{"formula": "monoclinic HfO2", "sg": "P21/c", "case": "interstitial Cu, net spin 0 μB at charge +3 and 1 μB at charge +2", "xc": "hybrid DFT (HSE06)", "remark": "such values missed their lab check", "luminescence band width at 0 K for capture of an electron by the defect with charge +3 [eV]": 0.59}